DFT results

- CuIrS2 (space group No. 12), (100) face, 11.7 Å film: PET-OMAD-S (machine-learned potential) surface energy σ 1.0 J/m²
- Mn3Si4 (space group I4/mmm), (001) surface, 9.2 Å film: HSE (remark: doubtful: it includes the strain energy of another functional's geometry) surface energy σ 2.5 J/m²
- Ag2Pd3Pt (space group No. 11), (100) face, 7.9 Å film: PET-OMat-S (machine-learned potential) surface energy σ 1.4 J/m²
- Ag2I4Te (space group No. 87), (100) face, 12.0 Å film: GGA-PBEsol surface energy σ 0.2 J/m²